Calculated properties

the (010) Sr2Cu surface (Pnma) (film thickness 8.6 Å) was studied in r2SCAN+SOC, where its work function φ equals 2.69 eV.

The (11-20) surface of LaYSeS (R3m) (16.1 Å film) was studied in DFT (PBEsol), where its N(E) within ~0.2 eV of EF equals 0.591 states/eV per atom.

Within HSE06 hybrid DFT, the (010) Ba5SnS6 surface (C2/m) (film thickness 13.3 Å) is found to have a mean nearest-neighbour distance of 2.931 Å, a slab thickness between the outermost nuclei of 11.06 Å and a min. internuclear distance of 2.645 Å.

Rh5Pt3 (P4/mmm) was studied in PET-OMAD-S (machine-learned potential) (remark: without LO-TO splitting), where its highest-frequency Γ mode without LO–TO splitting equals 238 cm^-1.